DFT results

We ran PET-OMat-S (machine-learned potential) on Co4V2Si3Ge (Amm2) and found that its transverse acoustic velocity vT in polycrystalline form is 2.731 km/s and its ΘD (elastic) is 392.2 K.